Computed values

With hybrid DFT (HSE06), we obtain for a (110)-oriented Sc3AuAl2 surface (space group No. 123) (t_film = 9.6 Å) (remark: doubtful: it includes the strain energy of another functional's geometry) an E_surf of 1.35 J/m². With r²SCAN+D3(BJ), we obtain for the (100) surface of WTi2VO8 (space group Cmmm) (9.8 Å film) (remark: not the ground state) an ionisation energy of 5.18 eV. With SCAN+rVV10, we obtain for a (001)-oriented Rh2Si surface (space group No. 62) (t_film = 11.1 Å) (remark: doubtful: it includes the strain energy of another functional's geometry) an E_surf of 2.68 J/m². With DFT-PBEsol, we obtain for a (001)-oriented Ta11Ru surface (space group No. 71) (t_film = 6.9 Å) a DOS near EF (about ±0.2 eV) of 1.212 states/eV per atom.